DFT results

MACE-MPA-0+D3(BJ) (machine-learned potential) gives SiGeN2O in Cc an alloy formation enthalpy from the Imm2 parent compounds Ge2N2O and Si2N2O of 12.31 meV/atom.